Simulation summary

compound & space group & method & mean on site force constant (Yb) [N/m] & mean on site force constant (Ga) [N/m] \\
\hline
cubic YbGa & Pm-3m, #221 & r²SCAN & 73 & 60 \\